{"formula": "CaTlSbBr3Cl3", "sg": "P1", "xc": "DFT (LDA)", "remark": "doubtful: it includes the strain energy of another functional's geometry", "mixing energy relative to CaTlSbCl₆ and CaTlSbBr₆ in the P312 structure [meV atom⁻¹]": -1.008}